Calculated properties

crystal; space group; system; functional; remark; substitutional energy [eV]
MgZn3S2Se2; P3m1; Al substituting for Zn (site 4 of 6), 1 in 18; MACE-MPA-0 (machine-learned potential); -; -0.14
Mg₃Au₂Zn₄; C2/m; Cd atom occupying a Zn lattice site (CdZn) (next to 2 Au, 6 Mg and 2 Zn), 1 out of 16; HSE06; doubtful: it includes the strain energy of another functional's geometry; -0.11
tau-manganese aluminum; -; Sc atom occupying an Al lattice site (ScAl), 1 out of 16; PBEsol; -; 0.76
SrPb₂Ti₃O₉; Pm; Zr atom occupying a Ti lattice site (ZrTi) (site 2 of 3), 1 out of 6; PET-OMAD-S (machine-learned potential); -; -0.62
ordered Mg₀.₅Cd₀.₂₅Zn₀.₂₅Te; Amm2; In atom occupying a Cd lattice site (InCd), 1 out of 4; PBEsol; -; 0.96
Cu₂HfSe₃; P-1; I atom occupying a Se lattice site (ISe) (next to 3 Cu and 3 Hf), 1 out of 12; HSE06; doubtful: it includes the strain energy of another functional's geometry; 1.89
SnPtS₃Te; Cm; As atom occupying a Te lattice site (AsTe) (site 1 of 2), 1 out of 4; LDA; doubtful: it includes the strain energy of another functional's geometry; 0.50
SrP₃; C2/m; As atom occupying a P lattice site (AsP) (site 2 of 4), 1 out of 24; BEEF-vdW; -; 0.27
1T-niobium disulfide; -; Pt atom occupying a Nb lattice site (PtNb), 1 out of 9; r2SCAN+D3(BJ); -; 2.95
Rb2NaAs; P63/mmc; Sn substituting for As, 1 in 8; r2SCAN+D3(BJ); -; 1.69
A15 triniobium tin; -; Ni atom occupying a Sn lattice site (NiSn), 1 out of 8; PBEsol; -; 1.17
EuBi₂O₄Br; P4/mmm; Ca atom occupying a Eu lattice site (CaEu), 1 out of 4; PBEsol; -; 1.58
Nb₂V₃Al; P6₃/mmc; Ti atom occupying a Nb lattice site (Ti_Nb), 1 out of 12; PBEsol; -; 0.20
In₇As₅Sb₂; Cm; Ge atom occupying an As lattice site (GeAs) (site 1 of 5), 1 out of 15; r2SCAN+SOC; doubtful: it includes the strain energy of another functional's geometry; 1.35
CdHg2ZnTe4; P-42m, No. 111; Zn-site B, site fraction 1/4; HSE06; doubtful: it includes the strain energy of another functional's geometry; 3.39
M'-yttrium tantalate; P2/c; Cd atom occupying an Y lattice site (CdY), 1 out of 4; r2SCAN; -; 9.29